First-principles data

| compound | symmetry | case | functional | remark | relaxation volume (charge -2, Fermi level at the valence band top) [Å³] | relaxation volume (charge -2, Fermi level at the conduction band bottom) [Å³] | slope of the formation energy with tensile biaxial strain in the (001) plane (charge -2, Fermi level at the valence band top) [meV/%] | slope of the formation energy with tensile strain under uniaxial stress along [100] (charge -2, Fermi level at the valence band top) [meV/%] |
|---|---|---|---|---|---|---|---|---|
| monoclinic HfO$_2$ | P2$_1$/c | Ti substituting for Hf paired with Si substituting for Hf, in its lowest form at each charge | DD-r2SCAN | the spin is unsure; not checked against measurements | 5.5 | 3.0 | -31 | -134 |